Computed values

Compound, Theory, Remark, Result
the reaction CH3C(C)C(CH3)CHO* → CH3C(C)C(CH3)CO* + H* on Ru(10-15), harmonic transition-state theory on rev-vdW-DF2, this method missed its lab check on barriers, "log10 of the forward rate constant in s⁻¹ (200 °C) 8.2; log10 of the forward rate constant in s⁻¹ (300 °C) 9.1; log10 of the forward rate constant in s⁻¹ (400 °C) 9.8; log10 of the backward rate constant in s⁻¹ (300 °C, per site at unit coverages) 4.2"
CHCCHCHCHO(ads) → CHCCHCHCO(ads) + H(ads) on the Mo(110) surface, harmonic transition-state theory on rev-vdW-DF2, this method missed its lab check on barriers, "log10 of the forward rate constant in s⁻¹ (200 °C) 11.3; log10 of the forward rate constant in s⁻¹ (300 °C) 11.6; log10 of the forward rate constant in s⁻¹ (400 °C) 11.9; log10 of the backward rate constant in s⁻¹ (300 °C, per site at unit coverages) 5.3; log10 of the reaction probability per collision from the gas (300 °C) 0.0"